DFT results

HfSnO₄ (Cmmm), neutral hafnium vacancy defect, hafnium chemical potential at its upper limit by r2SCAN -> formation energy before geometry optimization 19.43 eV, change in total magnetization 2 μB
Zr₅Al₄ (P6₃/mcm), neutral zirconium vacancy defect, 4d (1/3, 2/3, z) with z = 0, Zr-rich chemical potentials by r2SCAN -> formation energy before geometry optimization 3.08 eV